Formula; Symmetry; Case; Theory; Distance between P and its nearest neighbor Zn in the +1 charge state [Å]; Distance between P and its nearest neighbor Se in the 0 charge state [Å]; Distance between P and its nearest neighbor Se in the -1 charge state [Å]
cubic MgZn7Se8; F-43m; P at an interstitial site, atomically ordered alloy; DFT (r2SCAN); 2.23; 2.19; 2.24